Computed values

Compound, Symmetry, Theory, Result
In₃Sn₂Sr₂, "C2/m, monoclinic", r2SCAN, partial DOS of Sr 4d states at E_F per eV and Sr atom 0.26; partial DOS of In 5s states at E_F per eV and In atom 0.053; partial DOS of In 5p states at E_F per eV and In atom 0.21; partial DOS of Sn 5s states at E_F per eV and Sn atom 0.029; partial DOS of Sn 5p states at E_F per eV and Sn atom 0.25
Ge₂Pt₅, "P4/mmm, tetragonal", r2SCAN, partial DOS of Pt 5d states at E_F per eV and Pt atom 0.14; partial DOS of Ge 4s states at E_F per eV and Ge atom 0.008; partial DOS of Ge 4p states at E_F per eV and Ge atom 0.059
AgGa₂Sc₈, "C2/m, monoclinic", r2SCAN, partial DOS of Sc 3d states at E_F per eV and Sc atom 0.72; partial DOS of Ag 4d states at E_F per eV and Ag atom 0.068; partial DOS of Ga 4s states at E_F per eV and Ga atom 0.009; partial DOS of Ga 4p states at E_F per eV and Ga atom 0.13
ZrVSn, P4/nmm, r2SCAN, partial DOS of Zr 4d states at E_F per eV and Zr atom 0.61; partial DOS of V 3d states at E_F per eV and V atom 0.72; partial DOS of Sn 5s states at E_F per eV and Sn atom 0.004; partial DOS of Sn 5p states at E_F per eV and Sn atom 0.11
OScZnZr₂, "P4/mmm, tetragonal", r2SCAN, partial DOS of Sc 3d states at E_F per eV and Sc atom 0.57; partial DOS of Zr 4d states at E_F per eV and Zr atom 1.00; partial DOS of Zn 3d states at E_F per eV and Zn atom 0.022; partial DOS of O 2p states at E_F per eV and O atom 0.079
SrRh2P2, I4/mmm, r2SCAN, partial DOS of Sr 4d states at E_F per eV and Sr atom 0.42; partial DOS of Rh 4d states at E_F per eV and Rh atom 0.68; partial DOS of P 3p states at E_F per eV and P atom 0.38
K2ScUSe4, P2/m, r2SCAN+rVV10, partial DOS of Sc 3d states at E_F per eV and Sc atom 0.17; partial DOS of U 6d states at E_F per eV and U atom 0.11; partial DOS of U 5f states at E_F per eV and U atom 0.18; partial DOS of Se 4p states at E_F per eV and Se atom 0.013
MoPt2Ge3, Pmc21, r2SCAN, partial DOS of Mo 4d states at E_F per eV and Mo atom 0.51; partial DOS of Pt 5d states at E_F per eV and Pt atom 0.14; partial DOS of Ge 4s states at E_F per eV and Ge atom 0.030; partial DOS of Ge 4p states at E_F per eV and Ge atom 0.11